We ran HSE06 on a Si atom (bonded to 4 Si at 2.37 to 2.54 Å; 1.4 Å from the defect's centre; 0.3 Å into the Si from the interface) at an O vacancy (charge 0; 0.9 Å into the amorphous SiO2 from the interface) in a stack of SiO$_{2}$/Si(110) stack (remark: one small model of the interface) and found that its IAO partial charge on Si in the ground state is -0.13 e.
We ran HSE06 on a Si atom (bonded to 1 F at 1.60 Å, 1 O at 1.62 Å and 2 Si at 2.33 to 2.34 Å; bonded to the added F; 0.5 Å into the Si from the Si/SiO2 interface at the channel's lower face) at a Si dangling bond (backed by two Si and one O) with added F (charge 0; 0.1 Å into the amorphous SiO2 from the Si/SiO2 interface at the channel's lower face) in a stack of HfO2/SiO2 on Si(001) (remark: one small model of the interface) and found that its IAO partial charge on Si in the ground state is 1.15 e.
When a Si atom (bonded to 1 N at 1.78 Å and 3 C at 1.91 to 1.94 Å; bonded to the added N; 1.3 Å into the 4H-SiC from the interface at the C face (000-1) of 4H-SiC) at a C dangling bond (backed by three Si) with N in place of the C (charge 0; 0.9 Å into the 4H-SiC from the interface at the C face (000-1) of 4H-SiC) in a stack of 4H-SiC slab with SiO$_{2}$-covered polar surfaces is calculated with HSE06 (remark: one small model of the interface), the IAO partial charge on Si in the ground state is 1.15 e.